Calculated properties

[r2SCAN] Al3Sc (Pm-3m), antiphase boundary on (111), with a shift of 1/2[1-10] (remark: this method missed its lab check): fault energy per unit area = 603 mJ/m²
[PBEsol on r2SCAN geometries] InAs (F-43m), Li occupying an interstitial site at an APB on the (110) plane, after a lateral shift from the ideal structure, charge state +1 (remark: not checked against measurements): E_seg at the most favorable fault site, negative for attraction to the fault = 0.133 eV, E_seg at the most stable site near the fault, negative for binding = -0.027 eV
[HSE06] β-Si3N4 (P63/m), Bi on Si's site (remark: this method missed its lab check): upper limit of the stable charge-state range = 1 e, lowest stable charge state q = -3 e
[RPBE//rev-vdW-DF2] reaction CH3C(CH2)C(CH3)CH3* → dmbd* + H* on Ru(0001), dmbd: 2,3-dimethylbutadiene: forward activation barrier from the adsorbed reactant = 0.31 eV
[binary-encounter-Bethe (BEB) theory on Hartree-Fock orbitals with an ωB97M-V threshold] gaseous RuOF2, name: difluorooxoruthenium (remark: not checked against measurements; Hartree-Fock's electronic state may differ from DFT's): peak value of the total electron ionisation cross-section Q_ion = 7.09 Å², electron energy at the ionization cross section maximum = 112 eV
[r2SCAN+rVV10] ZrO2 in the tetragonal P42/nmc phase with 6.25% cerium substitution on the cation sublattice, εxx = εyy = -3% referred to the polar phase's (111) plane, this phase's own lowest-energy orientation, one SQS realization, Zr30Ce2O64 (remark: the tetragonal cell is distorted, and is tetragonal only on average): mean atomic charge of Ce from Bader analysis = 2.42 e, mean atomic charge of Zr from Bader analysis = 2.68 e, mean atomic charge of O from Bader analysis = -1.33 e
[r2SCAN+rVV10] TiO2/GeO2 superlattice (anatase structure, (100) orientation), period: 1 + 1 cation planes, stress: zero, space group: P21/m (remark: not checked against measurements): calculated electronic band gap = 2.52 eV
[B2GP-PLYP-D3(BJ)//ωB97X-D3(BJ)] gas-phase dissociation CH2CHO → CH2=C=O + H, parent molecule: vinoxy radical (remark: not checked against measurements): dissociation energy at 0 K = 1.41 eV
[CCSD(T)//ωB97X-D3(BJ)] gas-phase dissociative ionization e⁻ + SiH3(CH2Ph) → SiH3 + CH2Ph⁺ + 2 e⁻ (remark: not checked against measurements): 0 K thermochemical threshold energy = 10.42 eV
[optB88-vdW//rev-vdW-DF2] CH3CH2CH2C* on W(110) (remark: the same calculation in rev-vdW-DF2 missed its lab check): E_form using CH4 gas and H2 gas as references = 1.52 eV
[r2SCAN on HSE06 geometries] diamond cubic Si, O_i-S_Si associate, charge +1, spin 1/2, about C1 symmetry, nucleus: Si with 4 Si at 2.35 to 2.36 Å, 5.75 Å from the atom with the most spin (remark: the isotropic part lacks core polarization): isotropic hyperfine interaction with the ²⁹Si nucleus = -27.8 MHz, axial component b of the ²⁹Si hyperfine tensor (A∥ = a + 2b) = -1.90 MHz
[ωB97M-V/SMD//B3LYP-D4] aqueous oxidation of the Si-C bond of Si(OH)3-CH2SiH3 (a cluster model of SiC or SiCO) by peracetic acid, stepwise oxidative pathway, 1 M etchant, 3 added explicit waters (remark: this method missed its lab check; probably too high, as this functional overestimates saddles with a long O-O bond): Gibbs energy of the second transition state relative to the separated reactants (C-O forms, Si-C breaks, O-O breaks and 3 H transfers, 25 °C) = 155.6 kJ/mol